formula, case, theory, remark, adsorbate binding energy Eb (more negative = stronger binding) [eV]
HF adsorbed on α-cristobalite SiO2(101) with 4.9 NH2 per nm², "coverage 0.61 per nm², intact", HSE06-D3//r²SCAN+rVV10, "not checked against measurements; the surface is metastable, as it has a lower form", -0.67